Relaxed structures from a DFT study of these cases:
- MoCl5 adsorbed on a full inhibitor layer of 1,3-diisopropylimidazol-2-ylidene (bound by IiPr → C9H15N2* + ½ H2; 2.0 per nm²) on bare Mo(110)
- the reaction MoCl5 → MoCl4* + Cl* at a full inhibitor layer of 1,3-diisopropylimidazol-2-ylidene (bound by IiPr → C9H15N2* + ½ H2; 2.0 per nm²) on bare Mo(110)
- MoCl5 adsorbed on a full inhibitor layer of 1,3-diisopropylimidazol-2-ylidene (bound by IiPr → C9H15N2* + ½ H2; 2.0 per nm²), less one molecule per cell, on bare Mo(110)

They can include metastable forms and reference structures, such as a clean host or a free molecule. Learned potentials proposed many of the starting structures, and made any amorphous part.

A slab (C18H30Mo88N4), relaxed in r2SCAN+rVV10 with the first 44 atoms held:
140
Lattice="12.9631 0 0 -6.1003 11.8623 0 0 0 25" pbc="T T F"
Mo 6.482 0 6
Mo 9.15 0.539 6
Mo 11.819 1.078 6
Mo 1.525 1.618 6
Mo 4.194 2.157 6
Mo 6.863 2.696 6
Mo 9.532 3.235 6
Mo -0.762 3.774 6
Mo 1.906 4.314 6
Mo 4.575 4.853 6
Mo 7.244 5.392 6
Mo -3.05 5.931 6
Mo -0.381 6.47 6
Mo 2.288 7.01 6
Mo 4.957 7.549 6
Mo 7.625 8.088 6
Mo -2.669 8.627 6
Mo 0 9.166 6
Mo 2.669 9.706 6
Mo 5.338 10.245 6
Mo -4.957 10.784 6
Mo -2.288 11.323 6
Mo 0 0 8.223
Mo 2.669 0.539 8.223
Mo 5.338 1.078 8.223
Mo 8.007 1.618 8.223
Mo 10.676 2.157 8.223
Mo 0.381 2.696 8.223
Mo 3.05 3.235 8.223
Mo 5.719 3.774 8.223
Mo 8.388 4.314 8.223
Mo -1.906 4.853 8.223
Mo 0.763 5.392 8.223
Mo 3.431 5.931 8.223
Mo 6.1 6.47 8.223
Mo 8.769 7.01 8.223
Mo -1.525 7.549 8.223
Mo 1.144 8.088 8.223
Mo 3.813 8.627 8.223
Mo 6.482 9.166 8.223
Mo -3.813 9.706 8.223
Mo -1.144 10.245 8.223
Mo 1.525 10.784 8.223
Mo 4.194 11.323 8.223
Mo 6.483 0.009 10.445
Mo 1.504 1.625 10.44
Mo 9.532 3.248 10.441
Mo 1.93 4.314 10.427
Mo 4.589 4.852 10.449
Mo 2.295 6.986 10.438
Mo -2.667 8.62 10.444
Mo -0.024 9.185 10.444
Mo 2.693 9.709 10.434
Mo 9.159 0.538 10.468
Mo 11.802 1.065 10.455
Mo 4.182 2.146 10.479
Mo 6.864 2.706 10.451
Mo -0.762 3.775 10.476
Mo 7.24 5.4 10.46
Mo -3.046 5.936 10.492
Mo -0.379 6.47 10.478
Mo 4.953 7.541 10.461
Mo 7.636 8.092 10.48
Mo 5.344 10.242 10.472
Mo -4.952 10.773 10.459
Mo -2.305 11.314 10.464
Mo 1.137 8.148 12.486
Mo 5.333 1.146 12.568
Mo 7.952 1.67 12.559
Mo 0.405 2.717 12.571
Mo 3.046 3.222 12.566
Mo 5.687 3.843 12.608
Mo 8.384 4.291 12.607
Mo -1.953 4.777 12.597
Mo 6.069 6.457 12.617
Mo 8.77 6.991 12.61
Mo 3.815 8.619 12.641
Mo -1.109 10.234 12.596
Mo 1.458 10.871 12.638
Mo -6.043 11.844 12.605
Mo 2.673 0.552 12.735
Mo 10.715 2.104 12.661
Mo 0.746 5.321 12.7
Mo 3.348 6.004 12.704
Mo -1.455 7.486 12.729
Mo 6.393 9.074 12.68
Mo -3.775 9.697 12.664
Mo 4.112 11.345 12.677
C 0.111 7.2 14.302
C 7.328 10.131 14.284
C 10.669 0.58 14.629
C 2.481 7.381 14.612
N 1.208 8.114 14.598
C 0.307 10.443 14.573
C 1.255 0.4 14.729
H 10.778 1.706 14.713
N 0.62 5.879 14.736
C 2.093 5.94 14.671
N -4.243 9.994 14.738
H -0.777 10.159 14.707
C -3.704 11.353 14.746
N 6.918 11.469 14.679
H 9.146 7.206 14.929
H 0.2 3.203 15.027
H 0.386 11.39 15.123
H 9.721 0.421 15.161
H 1.221 1.303 15.321
C 1.127 9.402 15.333
H 2.168 9.753 15.315
H 2.592 5.286 15.379
H 3.171 7.752 15.371
H -2.868 11.516 15.417
H -1.138 5.182 15.508
H 4.782 9.859 15.483
C 5.683 11.815 15.481
H 7.554 7.687 15.602
C -0.09 5.174 15.84
C 8.633 7.724 15.759
H -2.74 9.142 15.831
C -3.835 9.145 15.899
C 0.364 3.736 15.972
H 12.155 0.668 16.225
H 1.419 3.655 16.246
C 5.157 10.587 16.207
H -0.232 3.242 16.743
H 8.882 7.156 16.658
H -0.36 8.966 16.841
C 0.694 9.244 16.783
H 5.926 10.106 16.808
H 4.34 10.891 16.863
H -0.421 6.902 17.088
C 0.027 5.915 17.16
C -4.255 9.746 17.237
H 1.291 8.497 17.31
H 0.818 10.201 17.293
H -4.077 10.821 17.277
H 7.654 9.557 17.439
H 1.073 6.019 17.46
H -0.493 5.357 17.941
H -3.679 9.278 18.038

A slab (C18H30Mo88N4), relaxed in r2SCAN+rVV10 with the first 44 atoms held:
140
Lattice="12.9631 0 0 -6.1003 11.8623 0 0 0 25" pbc="T T F"
Mo 6.482 0 6
Mo 9.15 0.539 6
Mo 11.819 1.078 6
Mo 1.525 1.618 6
Mo 4.194 2.157 6
Mo 6.863 2.696 6
Mo 9.532 3.235 6
Mo -0.762 3.774 6
Mo 1.906 4.314 6
Mo 4.575 4.853 6
Mo 7.244 5.392 6
Mo -3.05 5.931 6
Mo -0.381 6.47 6
Mo 2.288 7.01 6
Mo 4.957 7.549 6
Mo 7.625 8.088 6
Mo -2.669 8.627 6
Mo 0 9.166 6
Mo 2.669 9.706 6
Mo 5.338 10.245 6
Mo -4.957 10.784 6
Mo -2.288 11.323 6
Mo 0 0 8.223
Mo 2.669 0.539 8.223
Mo 5.338 1.078 8.223
Mo 8.007 1.618 8.223
Mo 10.676 2.157 8.223
Mo 0.381 2.696 8.223
Mo 3.05 3.235 8.223
Mo 5.719 3.774 8.223
Mo 8.388 4.314 8.223
Mo -1.906 4.853 8.223
Mo 0.763 5.392 8.223
Mo 3.431 5.931 8.223
Mo 6.1 6.47 8.223
Mo 8.769 7.01 8.223
Mo -1.525 7.549 8.223
Mo 1.144 8.088 8.223
Mo 3.813 8.627 8.223
Mo 6.482 9.166 8.223
Mo -3.813 9.706 8.223
Mo -1.144 10.245 8.223
Mo 1.525 10.784 8.223
Mo 4.194 11.323 8.223
Mo 6.471 0.028 10.411
Mo 1.509 1.621 10.443
Mo 9.532 3.248 10.443
Mo 1.925 4.315 10.423
Mo 2.29 6.986 10.437
Mo -2.668 8.617 10.434
Mo 2.683 9.707 10.442
Mo 9.146 0.531 10.479
Mo 11.798 1.067 10.451
Mo 4.179 2.152 10.472
Mo 6.863 2.703 10.459
Mo -0.757 3.779 10.476
Mo 4.589 4.851 10.451
Mo 7.238 5.392 10.457
Mo -3.043 5.938 10.49
Mo -0.373 6.484 10.491
Mo 4.952 7.543 10.453
Mo 7.633 8.089 10.476
Mo -0.014 9.196 10.455
Mo 5.348 10.242 10.466
Mo -4.949 10.771 10.457
Mo -2.293 11.309 10.471
Mo 1.127 8.189 12.545
Mo -1.124 10.287 12.547
Mo 5.341 1.117 12.578
Mo 7.956 1.65 12.564
Mo 0.416 2.718 12.567
Mo 3.054 3.216 12.567
Mo 5.685 3.829 12.605
Mo 8.391 4.297 12.605
Mo -1.949 4.778 12.6
Mo 6.075 6.45 12.613
Mo 8.775 6.986 12.591
Mo 3.817 8.614 12.614
Mo -6.043 11.848 12.601
Mo 2.678 0.547 12.732
Mo 10.724 2.109 12.659
Mo 0.765 5.315 12.707
Mo 3.368 5.981 12.673
Mo -1.47 7.48 12.73
Mo 6.384 9.086 12.669
Mo -3.797 9.68 12.674
Mo 1.528 10.846 12.718
Mo 4.147 11.357 12.681
C 0.094 7.153 14.293
C 7.299 10.164 14.264
C 10.693 0.612 14.631
C 2.133 5.996 14.631
C 2.437 7.468 14.558
N 1.127 8.124 14.629
C 1.308 0.39 14.723
H 10.803 1.741 14.693
N 0.666 5.86 14.738
N -4.291 9.96 14.742
C -3.691 11.292 14.732
N 6.938 11.51 14.673
H -1.025 9.894 14.9
C 1.721 10.502 14.936
H 8.081 7.295 15.047
H 2.786 10.379 15.15
H 9.754 0.467 15.176
H 0.1 3.233 15.201
H 1.311 1.289 15.325
H 2.675 5.382 15.343
H 3.15 7.878 15.274
H -2.832 11.432 15.373
C 11.827 0.024 15.489
C 0.977 9.313 15.525
H 1.404 11.41 15.463
H 4.932 9.887 15.611
H -2.981 8.717 15.738
H -1.009 5.319 15.772
C -0.474 9.616 15.812
C -3.995 9.08 15.923
C 0.07 5.247 15.954
C 8.042 7.885 15.971
C 0.452 3.786 16.081
H 7.001 8.18 16.115
H 12.21 0.779 16.186
H 1.533 3.651 16.169
H -0.994 8.761 16.243
C 5.245 10.685 16.288
H 1.434 9.001 16.481
H -0.522 10.461 16.501
H 8.348 7.231 16.79
H 6.025 10.29 16.937
H 4.396 10.982 16.906
H -0.022 3.36 16.968
H 0.114 7.08 17.112
C 0.44 6.044 17.198
C -4.026 9.854 17.237
H -3.248 10.615 17.291
H 1.52 6.032 17.363
H -4.99 10.343 17.388
H -0.038 5.608 18.076
H -3.87 9.159 18.064
